orthorhombic Si2N2O [Cmc2_1, #36], F-P pair (F(O)–P(Si)), charge +1, spin 1/2, about C1 symmetry, nucleus: N with 1 P at 1.64 Å and 2 Si at 1.76 to 1.77 Å, 1.64 Å from the atom with the most spin by HSE06 hybrid DFT → isotropic ¹⁴N hfcc 15.4 MHz, ¹⁴N anisotropic hyperfine constant b (A∥ = a + 2b) 5.65 MHz, e²Qq/h (¹⁴N) -2.71 MHz, nuclear quadrupole coupling asymmetry η 0.68, N↑ − N↓ in the atom's Voronoi cell 0.099 electrons, s-orbital spin population in the atom's PAW sphere 0.006 electrons
amorphous InGaZnO_x (In/Ga/Zn molar ratio 3/1/1), O atom (bonded to 3 In and 1 Zn; 3.93 Å from the defect) at interstitial H (charge -1; as a hydroxyl; nearest metals Ga at 2.5 Å, In at 2.6 Å, In at 2.7 Å, Zn at 2.8 Å and In at 2.8 Å) by LAK on r2SCAN geometries (remark: such values missed their lab check; a learned potential made the glass; it may ionize in a larger cell; metals trap two of the electrons, and in HSE06 such forms are almost never as stable as charge +1) → ¹⁷O quadrupole coupling constant (C_Q) 1.46 MHz
TaAl3 [I4/mmm], D022 structure, in biaxial tension in (110), equal strains in the plane, free along its normal by RPBE → mean in-plane true stress σ_∥ (biaxial ε = 0.8%) 2.46 GPa, mean in-plane true stress σ_∥ (biaxial ε = 2%) 5.79 GPa, mean in-plane true stress σ_∥ (biaxial ε = 4%) 10.5 GPa, mean in-plane true stress σ_∥ (biaxial ε = 6%) 14.1 GPa, mean in-plane true stress σ_∥ (biaxial ε = 8%) 17.0 GPa, mean in-plane true stress σ_∥ (biaxial ε = 10%) 19.1 GPa
beta-Si3N4, Al substituting for Si (Al(Si)), neutral charge state with 1 unpaired electron by r2SCAN + T-matrix (remark: not checked against measurements; leaves out scattering by the defect's spin or reorientation; this method makes the pure crystal's conductivity far too high; sensitive to a small gap between the defect's levels) → lowest resonant phonon-scattering frequency, sharp or broad, from the scattering phase shifts 10 THz
slab model of the orthorhombic Pca21 ZrO2 (111) surface (free-standing, 6 cation layers), polar c axis, 1×2 cell, 2 OH⁻ on the P+ face, 2 H⁺ on the P− face and 1 Si_Zr per 92 Å², Si in the P+ surface cation layer by one-shot HSE06 on r2SCAN+rVV10 orbitals and geometries (remark: not checked against measurements; includes a lasting rearrangement of the host; sensitive to the arrangement of H; the k-mesh can miss a band edge) → ionization potential of the positively poled surface 7.12 eV, ionisation energy I of the surface with negative bound charge 7.06 eV, electron affinity (positive polarization face) 2.14 eV, E_ea (negatively polarised face) 2.08 eV, calculated energy band gap (counting any surface states) 4.98 eV
non-polar orthorhombic (Pbcn) Hf0.5Zr0.5O2 with Al on 6.25% of the cation sites and H on 3.12% of the anion sites, stress-free, one quasi-random Hf15Zr15Al2O62H2 cell by r2SCAN meta-GGA (remark: not checked against measurements) → calculated energy band gap (counting any defect levels) 4.78 eV
MgO [Fm-3m], Re on Mg's site, net spin 2 μB at charge +1 and 1 μB at charge 0 by HISS (remark: the carrier changes its orbital on the way; such barriers missed their lab check, and real ones can be far lower) → Marcus activation energy for electron capture by the defect in charge state +1 0.29 eV
uncoated AlN(10-10) substrate, ordered monolayer of the carboxylic acid C13H10O2 (R-COOH → RCOO* + H*, R = biphenyl-4-yl, H* on a surface anion), grafting density 4.32 molecules/nm², 2 per simulation cell by rev-vdW-DF2 → average number of bonds between adsorbate and surface, N_b 1.5 per molecule, average O(molecule)–Al(surface) bond distance 1.84 Å